Calculated properties

F1 O9 Sc1 Se2 Zr5 (Pmm2)
functional: DFT-r2SCAN
density: 5.70 g/cm³
energy above competing phases: 69 meV/atom
cohesive energy: 6.92 eV/atom

Co2FeSe3 (R-3c)
functional: r2SCAN+rVV10
volume: 16.5 Å³ per atom

BaAlRhO4 (P2/c)
functional: DFT-r2SCAN
energy of formation: -2.39 eV per atom

Fe3 Mo1 O6 (R-3)
functional: r2SCAN+U
volume: 10.6 Å³ per atom

Co1 Ni2 P1 (I-4)
functional: DFT-PBEsol
volume: 10.4 Å³ per atom

GaNbO2 (P-1)
functional: DFT-r2SCAN
energy of formation: -2.05 eV per atom

Ge1 O4 Tc1 (Cmmm)
functional: DFT-HSE06
net moment: 0.00 μB per atom

Al1 Sb4 Y3 (P2/m)
functional: r2SCAN+rVV10
net moment: 0.00 μB per atom

Ni1 W3 (P21/m)
functional: DFT-r2SCAN
volume: 14.5 Å³ per atom

Co1 Ni1 Pd2 (P2/m)
functional: PBEsol+DMFT at 600 K with a fixed double counting, paramagnetic
paramagnet's gap by DMFT: 0.0 eV
mass enhancement by DMFT: 3.17
electronic heat capacity coefficient γ by DMFT, per formula unit: 99.9 mJ/(mol K²)
largest instantaneous local moment along one axis by DMFT: 1.94 μB
paramagnet's largest lasting local moment along one axis by DMFT: 1.69 μB

Li2 Nb1 O3 (11-23) surface (R-3c)
functional: DFT-r2SCAN
surface energy: 0.92 J/m²

Co1 Ru2 S6 (Pca21)
functional: r2SCAN+rVV10
density: 5.76 g/cm³
energy above competing phases: 5 meV/atom
cohesive energy: 4.75 eV/atom
states at Fermi level: 0.12 per eV per atom

BaCu2S2 (I41/amd)
functional: DFT-r2SCAN
net moment: 0.00 μB per atom

Co3 N5 W1 (P-1)
functional: DFT-r2SCAN
remark: the magnetic order is undecided
largest atomic moment: 1.16 μB
magnetisation: 0.00 T
size of the spin polarisation at Fermi level: 0.00 %

Cu1 Pt1 S2 (P2/m)
functional: r2SCAN+rVV10
volume: 17.9 Å³ per atom

Bi2 Ga1 Sn1 Te6 (P-1)
functional: r2SCAN+rVV10
volume: 34.3 Å³ per atom

Fe2 Ge2 Mg1 Zn1 (P4/nmm), double counting: fixed, bands: r2scan, kelvin: 600
functional: r2SCAN+DMFT at 600 K with a fixed double counting
magnetic ions' share of the states at the poorer edge of the gap by DMFT, taken as 0 if there is no gap or a wide band sets it: 0.00 %

Ca1 Mo1 O3 (P21/m)
functional: r2SCAN+rVV10
largest atomic moment: 0.77 μB
magnetisation: 0.00 T
lead of parallel spins over the best other order: -106 meV per magnetic atom

Ba2 Hf1 O1 S3 (Cmcm)
functional: DFT-r2SCAN
net moment: 0.00 μB per atom

Cd1 S3 Te1 (P21/c)
functional: DFT-HSE06
theoretical band gap: 2.72 eV

N7 Ti4 V4 (I4/mmm)
functional: DFT-r2SCAN
bulk modulus: 242 GPa

O3 Te1 Zn1 (R-3)
functional: r2SCAN+rVV10
energy of formation: -1.32 eV per atom
lab value: O3 Te1 Zn1 (amorphous): formation enthalpy -689.6 kJ/mol, or -1.429 eV/atom

Fe1 O4 Zr1 (I41/a)
functional: r2SCAN+U
largest atomic moment: 3.29 μB
magnetisation: 0.00 T
lead of parallel spins over the best other order: -11 meV per magnetic atom

Ba2 Hf1 N5 Re1 (Pnma)
functional: DFT-r2SCAN
remark: without LO-TO splitting
top optical phonon: 1004 cm⁻¹